Calculations on the (100) surface of ordered NbAs0.5P0.5 (Imm2) (thickness t = 5.1 Å) with WC (remark: doubtful: it includes the strain energy of another functional's geometry) yield a surface energy of 2.66 J/m².

Calculations on the (001) surface of ZrOSe (P213) (thickness t = 5.8 Å) with DFT-r2SCAN yield a surface energy of 1.07 J/m².

With PBE+D3, we obtain for the (11-20) surface of wurtzite AlSb (P63mc) (8.7 Å film) (remark: doubtful: it includes the strain energy of another functional's geometry) a surface energy of 0.64 J/m².

With PET-OMat-S (machine-learned potential), we obtain for the (010) surface of Co4HfZrSi4 (C2/m) (5.6 Å film) a surface energy of 2.43 J/m².

With EAM (force field), we obtain for the (100) surface of CoNiCu (Imm2) (thickness t = 6.1 Å) a surface energy of 2.01 J/m².

Calculations on the (001) surface of W3Mo4 (C2/m) (thickness t = 15.7 Å) with DFT-PBE yield a surface energy of 3.16 J/m².

Calculations on the (10-10) surface of NaHg2 (P6/mmm) (thickness t = 9.0 Å) with PW91 (remark: doubtful: it includes the strain energy of another functional's geometry) yield a surface energy of 0.36 J/m².

With DFT-PBE, we obtain for the (11-20) surface of TiAl (P-6m2) (5.7 Å film) (remark: doubtful: it includes the strain energy of another functional's geometry) a surface energy of 1.46 J/m².